DFT results

clean Mo(110) surface, reaction Zr(NMe2)4 → C8H23N4Zr* + H* (by C-H scission; Zr(NMe2)4 = tetrakis(dimethylamido)zirconium), 1.12 nm² cell by r2SCAN+rVV10 (remark: not checked against measurements) → reaction energy (from the separated reactants to the adsorbed products, with the surface annealed) -4.77 eV
the reaction SiIOC(CH3)(CHC(CH3)(O))* → SiOC(CH3)(CHC(CH3)(O))* + I* on Ni/Si-terminated NiSi(111) by RPBE//rev-vdW-DF2 (remark: not checked against measurements; the surface itself rearranges) → reaction energy (each species adsorbed separately) -0.78 eV
fully OH-capped Si(111) (1:1 ratio of OH to top-layer Si), etch step (*Si)3Si(OH) + HCl(g) → (*Si)3SiCl + H2O(g) (HCl replacing OH), 1.15 nm² cell by rev-vdW-DF2//r2SCAN+rVV10 (remark: not checked against measurements) → reaction energy (from the separated reactants to the separated products) -0.22 eV, reaction energy (from the separated reactants to the adsorbed products, before desorption) -0.44 eV, desorption energy of the gaseous product 0.22 eV
decomposition of surface-bound AlH₂Cl to surface-bound AlH₂ and chlorine adatom on Ru(0001) by r2SCAN+rVV10//rev-vdW-DF2 (remark: this method puts whole depositions too far uphill) → reaction energy (each species adsorbed separately) 0.36 eV
the reaction Al(C2H5)F* → AlF* + C2H5* on Al/Ni-terminated NiAl(110) by optB88-vdW//rev-vdW-DF2 (remark: this method puts whole depositions too far uphill) → reaction energy (each species adsorbed separately) 0.77 eV
TaN(101̄1) surface reaction Ta(NH₂)Cl₃* → Ta(NH₂)Cl₂* + Cl* (ε phase, N-terminated slab) by optB88-vdW//rev-vdW-DF2 (remark: this method puts whole depositions too far uphill) → reaction energy (each species adsorbed separately) -0.63 eV
the reaction SiH3SiH2SiH2* → SiH3SiH2* + SiH2* on Si-terminated TaSi2(10-12) by rev-vdW-DF2 (remark: not checked against measurements) → reaction energy (each species adsorbed separately) -0.62 eV
reaction IrO(chd)* → Ir(chd)* + O* on Ir(211), chd: 1,3-cyclohexadiene by optB88-vdW//rev-vdW-DF2 (remark: this method puts whole depositions too far uphill) → reaction energy (each species adsorbed separately) -0.96 eV
clean W(110) surface, reaction Mo(C6H6)2 → C12H11Mo* + H* (by C-H scission) at a full inhibitor layer of (dimethylamino)trimethylsilane (bound by SiMe3(NMe2) → SiC5H14N* + ½ H2; 2.0 per nm²), 1.48 nm² cell by rev-vdW-DF2//r2SCAN+rVV10 (remark: not checked against measurements; a structure isn't fully relaxed; no path to this product was searched; the inhibitors move aside, over an unknown barrier) → reaction energy (from the separated reactants to the adsorbed products) -1.52 eV
a-Al₂O₃ (7.2 OH/nm²), reaction OH* + phenol → OPh* + H2O, 1.11 nm² cell by rev-vdW-DF2//r2SCAN+rVV10 (remark: not checked against measurements; one patch of a glass that a learned potential made; the slab has a lower form) → reaction energy (from the separated reactants to the adsorbed products) -0.63 eV
clean Nb(110) surface, etch step CCl4(g) → CCl (on 4 Nb) + 3 Cl (each on 3 Nb) (CCl4 breaking its C-Cl bond), 1.23 nm² cell by r2SCAN+rVV10 (remark: not checked against measurements) → reaction energy (from the separated reactants to the product) -11.49 eV
surface step SiHCH₃(ads) → SiCH₃(ads) + H(ads) on CsCl-structured RuSi(110) with mixed Ru/Si termination by RPBE//rev-vdW-DF2 (remark: not checked against measurements) → reaction energy (each species adsorbed separately) 0.04 eV
SiOCH model surface of methylated a-SiO₂ (2.8 Si-CH₃/nm², 1.4 OH/nm²), reaction pyrrole → NC4H4* + H* (by N-H scission, opening one of the surface's Si-O bonds), 1.45 nm² cell by HSE06-D3(BJ)//r2SCAN+rVV10 (remark: not checked against measurements; one patch of a glass that a learned potential made; the slab may have a lower form) → reaction energy (from the separated reactants to the adsorbed products) 1.08 eV
reaction Al(CH3CH(CH2)CH3)(N(CH3)2)* → Al(CH3CH(CH2)CH3)* + N(CH3)2* on Al-terminated γ-TiAl(110) by RPBE//rev-vdW-DF2 (remark: this method puts whole depositions too far uphill) → reaction energy (each species adsorbed separately) 0.16 eV
scission of surface-bound CNH into surface-bound NH and a carbon adatom on the Hf/N termination of HfN(100) by rev-vdW-DF2 (remark: not checked against measurements; the program warned about an electronic state) → reaction energy (each species adsorbed separately) 0.68 eV
amorphous Si3N4 with 4.3 NH2 and 4.3 NH per nm², reaction Ru(chd)(CO)3 → Ru(chd)(CO)2* + CO (Ru(chd)(CO)3 = tricarbonyl(1,3-cyclohexadiene)ruthenium), 1.16 nm² cell by r2SCAN+rVV10 (remark: not checked against measurements; its edge-sharing tetrahedra may be unusually reactive; one patch of a glass that a learned potential made; the slab has a lower form) → reaction energy (from the separated reactants to the adsorbed products) 0.25 eV, reaction energy (from the separated reactants to the separated products) 0.45 eV, desorption energy of the gaseous product 0.20 eV